Computed values

r2SCAN+D3(BJ) gives a (11-20)-oriented surface of trigonal HgMg3S2Se2 [No. 156] (10.4 Å film) an E_vac − E_VBM of 6.1 eV.
r2SCAN predicts that a (001)-oriented surface of monoclinic TiGeSi [No. 15] (8.6 Å film) has a density of states within about 0.2 eV of the Fermi energy of 0.745 states/eV per atom.
SevenNet-l3i5+D3(BJ) (machine-learned potential) gives the (10-10) surface of wurtzite AlN [P63mc] (5.4 Å film) a γ_surf of 2.5 J/m^2.
Experimentally, bulk Ga0.5In0.5P (alloy, F-43m) has a band gap of 1.98 eV. HSE06@PBE predicts that a (11-20)-oriented surface of trigonal InGaP2 [No. 156] (8.1 Å film) has a computed min. direct gap of 2.323 eV.
PBEsol gives a neutral O vacancy in ScAlO3 [R3c] (40-atom cell, from the pure elements) a defect formation enthalpy ΔHf of 6.7 eV.
PET-OMat-S (machine-learned potential) predicts that Sb substituting for Sn in TiSn2S6 [P-3m1] (1 in 8) (remark: doubtful: it includes the strain energy of another functional's geometry) has a substitution energy E_sub of 1.0 eV.
HSEsol gives a 2D slab of BiSb3Te6 a conduction band minimum below the vacuum level of 4.4 eV.
PBE predicts that the (11-20) surface of Mg2CdZnO4 [P3m1] (6.7 Å film) has a γ_surf of 0.9 J/m^2.
r2SCAN+rVV10 gives tetragonal Hf2CN [No. 123] (remark: doubtful: it includes the strain energy of another functional's geometry) an enthalpy of mixing ΔH_mix from the Fm-3m end members HfN and HfC of -74.26 meV atom⁻¹.
PBE+D3(BJ) predicts that the point defect Cl_Se (site 2 of 6) in trigonal TaNbSSe3 [No. 156] (1 in 18) has a substitution energy E_sub of -0.8 eV.
PBE gives rhombohedral CaCdSn2O6 [No. 146] a density ρ of 5.863 g/cm³, an avg. NN distance rNN of 2.123 angstrom, a lattice parameter a of 5.555 angstrom, a c of 15.45 angstrom, an average distance d_avg from Ca to the 6 nearest atoms of 2.386 angstrom and an average distance d_avg from Cd to the 6 nearest atoms of 2.403 angstrom.
PBEsol predicts that orthorhombic PtPdSi [No. 38] has a lattice parameter a of 3.508 angstrom, a b lattice parameter of 11.19 angstrom, a c of 6.463 angstrom, a density ρ of 12.95 g/cm³, an avg. NN distance rNN of 2.442 angstrom and an average distance d_avg from Pt to the 4 nearest atoms of 2.541 angstrom.
optB86b-vdW predicts that the point defect V_W⁰ in hexagonal WMoS4 [No. 187] (24-atom cell, from the pure elements) (remark: doubtful: it includes the strain energy of another functional's geometry) has a defect formation enthalpy ΔHf of 6.2 eV.
HSE06@PBE predicts that a 2D slab of monoclinic YCl3 [No. 12] (1 layer) has a computed energy band gap of 6.6 eV.
PBEsol predicts that the point defect P_O in tetragonal ZrO2 (1 in 16) has a net spin magnetic moment per cell of 1 μB and a largest on-site spin moment of 0.255 μB.
PBE gives LaYP2O8 [I-4m2] a mean atomic volume of 13 Å³/atom.
r2SCAN gives a (100)-oriented surface of tetragonal WMoC [No. 119] (8.6 Å film) (remark: doubtful: it includes the strain energy of another functional's geometry) a γ_surf of 2.3 J/m^2.
PBEsol gives hP12-WB2 [P63/mmc] a density of states within about 0.4 eV of the Fermi energy of 0.276 states/eV per atom.
MACE-MPA-0 (machine-learned potential) predicts that Be3LaYAs4 [P-6m2] has a C44 of 24.04 GPa and a maximum zone-centre phonon frequency ω_max of the modelled cell of 693.6 cm^-1.
PBEsol predicts that the point defect In_Al in rhombohedral Au4Al [No. 166] (1 in 7) has a density of states within about 0.4 eV of the Fermi energy of 0.310 states/eV per atom.
revPBE+D3(BJ) gives I substituting for S (3-fold site) in a sheet of Bi4S3Te3 (1 in 6) (remark: doubtful: it includes the strain energy of another functional's geometry) a substitution energy E_sub of 0.1 eV.
LDA predicts that the (11-20) surface of Ga3PAs2 [P3m1] (5.9 Å film) has a conduction band minimum below the vacuum level of 5.0 eV.
PBE gives Ga substituting for Si (site 2 of 2) in Si4Ge3C [R3m] (under +3% of biaxial strain in the (111) plane, 1 in 16) (remark: doubtful: it includes the strain energy of another functional's geometry) a substitution energy E_sub of 0.1 eV.
PBEsol gives the (110) surface of CSi2 [Imma] (7.6 Å film) a computed energy band gap of 0.0 eV.